Calculations on AuTa$_4$ (Fmmm) (-2% biaxial strain in the (010) plane) with hybrid DFT (HSE06) yield a volume of 17.5 Å³ per atom.